Calculations on TiMn2Cd (space group P4/mmm) with PBEsol (remark: doubtful) yield a lattice constant a of 4.098 Å, a c of 3.438 Å, a mass density of 7.770 g/cm3, an average distance from each atom to its closest neighbor of 2.675 Å and an average bond length from Mn to its 12 closest atoms of 2.749 Å.
Calculations on the (010) surface of Ba2Bi2O2Te3 (space group C2/m) (8.7 Å film) with optPBE-vdW yield an E_vac − E_CBM of 3.37 eV.
Calculations on the (110) surface of SnPtS2Te2 (space group Imm2) (10.8 Å film) with WC yield an ionization potential of 5.12 eV.
Calculations on the (101) surface of MgHf4In5 (space group P4/mmm) (6.1 Å film) with PBEsol yield an electronic DOS in a window of about ±0.2 eV centered on the Fermi energy of 1.101 states/eV per atom.
With r²SCAN, we obtain for La2Zn2In (space group P4/mbm, no. 127) an electronic DOS in a window of about ±0.4 eV centered on the Fermi energy of 0.762 states/eV per atom.
Calculations on the (101) facet of Sc5Pd4Zn (space group P4/mmm, no. 123) (9.6-Å-thick slab) with BEEF-vdW (remark: doubtful: it includes the strain energy of another functional's geometry) yield a γ_surf of 1.58 J m-2.
Calculations on AgZnVO4 (space group I-4, no. 82) with HSE06 yield a cell volume per atom of 15.7 A^3/atom.
With SevenNet-0 (machine-learned potential), we obtain for Ti4NbGa3 (space group I4/mcm, no. 140) a cell volume per atom of 16.7 A^3/atom.
Calculations on Sr2H3NO6 (space group P-62m, no. 189) with PBEsol yield a computed max. energy gap near EF of 2.732 eV and a computed ε(lowest unoccupied) − ε(highest occupied) of 2.732 eV.
Calculations on the (001) facet of IrBiSe (space group P2_13, no. 198) (6.3-Å-thick slab) with HSE06 yield an E_vac − E_CBM of 4.14 eV.
With WC, we obtain for Ga2Al2BAs5 (space group R3m, no. 160) (remark: doubtful: it includes the strain energy of another functional's geometry) a formation energy of -0.19 eV per atom.
With OFR2, we obtain for a Bi dopant on a Sb site in ordered LaAs0.5Sb0.5 (space group R-3m, no. 166) (substituted fraction x = 1/7) (remark: doubtful: it includes the strain energy of another functional's geometry) a substitution energy of 0.45 eV.
Calculations on Hg4SrZn3O8 (space group R-3m) with HSE06 yield a computed band gap of 2.53 eV.
With SevenNet-0 (machine-learned potential), we obtain for the (100) facet of LaTeSe2O (space group P4/nmm, no. 129) (6.2-Å-thick slab) a γ_surf of 0.35 J m-2.
With r²SCAN+rVV10, we obtain for the (010) facet of La2MnNiO6 (space group P2_1/c, no. 14) (10.8-Å-thick slab) a highest spin moment of any atom of 2.738 μ_B.
With PBEsol, we obtain for a C dopant on a N site (site 2 of 3) in Nb4VN5 (space group P-6m2, no. 187) (substituted fraction x = 1/20) a substitution energy of 1.95 eV.
With EAM (force field), we obtain for Ti4Mo3 (space group R-3m, no. 166) a cell volume per atom of 16.8 A^3/atom.
With r²SCAN+rVV10, we obtain for ScZr2Zn6 (space group P6/mmm, no. 191) a cell volume per atom of 16.9 A^3/atom.
With r²SCAN, we obtain for La4Ni3CO7 (space group C2) (middle pair) an electronic DOS in a window of about ±0.4 eV centered on the Fermi energy of 0.131 states/eV per atom, a spin polarisation near the Fermi level of -12.79 %, a total magnetic moment per cell of 7.704 μ_B and a highest spin moment of any atom of 0.922 μ_B.
With r²SCAN, we obtain for FeCo7Ni2 (space group P3m1, no. 156) a lattice constant a of 2.476 Å and a c of 20.28 Å.
With HSE06, we obtain for the (100) facet of Sr4Bi2O (space group I4mm, no. 107) (9.9-Å-thick slab) an ionization potential of 2.92 eV.
Calculations on a neutral Au-site vacancy in NaAuGe (space group Imm2, no. 44) (24 atoms per supercell, pure elements as reference) with r²SCAN+SOC (remark: doubtful: it includes the strain energy of another functional's geometry) yield a formation energy E_f of 1.30 eV.
With r²SCAN, we obtain for the (100) surface of Sr2Pd4As3 (space group I-4m2) (6.4 Å film) a γ_surf of 1.09 J m-2.
Calculations on the (100) surface of CaZrIr2Al (space group I-4m2) (6.3 Å film) with r²SCAN+SOC (remark: doubtful: it includes the strain energy of another functional's geometry) yield a γ_surf of 1.49 J m-2.
With HSE06+D3(BJ), we obtain for a W dopant on a Mo site in TaMoS3Te (space group P2/m, no. 10) (substituted fraction x = 1/4) a substitution energy of 0.28 eV.
Calculations on the (010) facet of Ti5Sb (space group Cmmm, no. 65) (13.0-Å-thick slab) with r²SCAN+SOC (remark: doubtful: it includes the strain energy of another functional's geometry) yield a γ_surf of 2.26 J m-2.
With PBEsol, we obtain for Ca substituting for Nb (4-fold site) in Ba2Nb5O9 (space group P4/mmm) (1 in 10) an electronic DOS in a window of about ±0.4 eV centered on the Fermi energy of 0.279 states/eV per atom.
With PBEsol, we obtain for CrPdAg2 (space group P4/mmm, no. 123) a cell volume per atom of 15.6 A^3/atom.
Calculations on a neutral Ca-on-Fe antisite in CaFeO2Cl (space group C2/m, no. 12) (supercell size: 30 atoms) with r²SCAN+rVV10 (remark: not the ground state) yield a computed max. energy gap near EF of 0.221 eV and a computed ε(lowest unoccupied) − ε(highest occupied) of 0.221 eV.
Calculations on the (100) facet of plutonium ditelluride (PuTe2) (space group P4/nmm, no. 129) (10.9-Å-thick slab) with r²SCAN yield a workfunction of 4.85 eV.
Calculations on a N dopant on a S site (site 6 of 6) in NbSnS3Se (space group P3m1, no. 156) (substituted fraction x = 1/18) with rVV10 yield an electronic DOS in a window of about ±0.4 eV centered on the Fermi energy of 0.387 states/eV per atom.
Calculations on a Se dopant on a Cl site (site 1 of 2) in Rb2ReFCl5 (space group I4mm, no. 107) (substituted fraction x = 1/20) with r²SCAN yield a total magnetic moment per cell of 9 μ_B and a highest spin moment of any atom of 1.614 μ_B.